First-principles data

compound	symmetry	theory	result
Be₂ClI₃	Cm, No. 8	r2SCAN+rVV10 shifted to the HSE06 gap	refractive index (589 nm, 42° from c) 1.89; n (λ = 589 nm, E at 16° to a) 1.95; refractive index n along [010] at λ = 589 nm 1.97
AgAuF₆	R-3, No. 148	r2SCAN shifted to the HSE06 gap	no(589 nm) 2.36; refractive index at 589 nm for light polarized along c 2.54